1. Pt2VGa [P4/mmm]: r2SCAN meta-GGA average volume per atom 14.6 Å3/atom
2. Mo₃V₂Ti₂ [No. 12]: r2SCAN meta-GGA average volume per atom 15.3 Å3/atom